Computed values

When a free-standing (001) film of 6 cation layers cut from polar orthorhombic (Pca21) HfO2 (polar axis c, with 2 × (F⁻ added on the positive face and O replaced by F on the negative face) per 26 Å² cell, faces named by its polarization as cut) is calculated with HSE06 on r2SCAN+rVV10 geometries (remark: not checked against measurements; the film left that phase as it relaxed, and what it became depends on the search; the k-mesh can miss a band edge), the ionisation energy (polarization's positive face) is 8.31 eV, the ionisation energy (polarization's negative face) is 8.31 eV, the electron affinity (polarization's positive face) is 2.66 eV, the electron affinity (polarization's negative face) is 2.66 eV and the computed band gap (counting any surface states) is 5.65 eV.
When an antipolar Pbca ZrO2 (100) slab in vacuum (4 cation layers) (indexed with a = 10.1 Å, b = 5.3 Å, c = 5.1 Å, no adsorbates) is calculated with HSE06 on r2SCAN+rVV10 geometries (remark: this method missed its lab check; the k-mesh can miss a band edge), the ionisation energy (from the bulk band edge, mean of both faces) is 8.51 eV.
We ran one-shot HSE06 on r2SCAN+rVV10 orbitals and geometries on a free-standing (011) slab of polar orthorhombic (Pca21) Hf0.5Zr0.5O2 with 8 cation layers (polar axis c, Hf and Zr in alternate planes, with 1 × (3 O replaced by 2 N) on each face per 37 Å² cell) (remark: not checked against measurements; the k-mesh can miss a band edge) and found that its ionisation energy (polarization's positive face) is 5.46 eV, its ionisation energy (polarization's negative face) is 6.04 eV, its electron affinity (polarization's positive face) is 1.91 eV, its electron affinity (polarization's negative face) is 2.49 eV and its computed band gap (counting any surface states) is 3.55 eV.